Calculated properties

According to r²SCAN, the (110) surface of Co2PtNi2Al5 (P4/mmm) (8.0 Å film) has a density of states within about 0.2 eV of the Fermi energy of 0.507 states/eV per atom. At the GGA-PBEsol level, Ni$_2$PSiY(100) (I4mm, #107) (5.8 Å film) shows a density of states within about 0.2 eV of the Fermi energy of 0.586 states/eV per atom. According to WC, AuBaMg$_2$Si (I4mm, #107) has a density of states within about 0.2 eV of the Fermi energy of 0.407 states/eV per atom. At the DFT-LDA level, a slab cut parallel to the (001) plane of Bi$_3$Ca$_2$In$_2$ (about 10 Å thick ({0001} on the underlying hexagonal axes)) shows a density of states within about 0.2 eV of the Fermi energy of 0.481 states/eV per atom. At the r²SCAN level, NiPt$_2$Y$_3$ (P4/mmm, #123) shows a density of states within about 0.2 eV of the Fermi energy of 0.536 states/eV per atom. According to GGA-PBEsol, Co$_2$FeNi$_2$ (I4mm, #107) has a density of states within about 0.2 eV of the Fermi energy of 0.960 states/eV per atom, a degree of spin polarisation around E$_F$ of -57.81 %, a shear modulus (VRH average) of 105.2 GPa, an E$_{VRH}$ of 272.4 GPa, an elastic stiffness coefficient c$_{11}$ of 402.2 GPa and an elastic stiffness coefficient c$_{12}$ of 74.57 GPa. At the r²SCAN level, a (010) film of FeCo2B (about 10 Å thick, with Pd for the outermost Co) shows a density of states within about 0.2 eV of the Fermi energy of 0.539 states/eV per atom, a degree of spin polarisation around E$_F$ of -55.83 % and a maximum site-projected spin moment of 2.832 μB. At the N12 level, the (100) surface of V2WSi2 (P4/mbm) (12.9 Å film) shows a density of states within about 0.2 eV of the Fermi energy of 0.772 states/eV per atom. At the HSE level, IrV$_8$(100) (I4/mmm, #139) (4.4 Å film) shows a density of states within about 0.2 eV of the Fermi energy of 1.048 states/eV per atom. At the GGA-PBEsol level, epsilon′-iron monohydride(11$\bar{2}$0) (3.9 Å film) shows a density of states within about 0.2 eV of the Fermi energy of 0.615 states/eV per atom, a degree of spin polarisation around E$_F$ of -53.79 % and a maximum site-projected spin moment of 2.409 μB. At the HSE12s level, PdRh$_2$Ti$_3$ (P4/mmm, #123) shows a density of states within about 0.2 eV of the Fermi energy of 1.024 states/eV per atom. At the vdW-DF2 level, the (110) surface of Ca3IrSn3 (C2/m) (8.4 Å film) shows a density of states within about 0.2 eV of the Fermi energy of 0.458 states/eV per atom.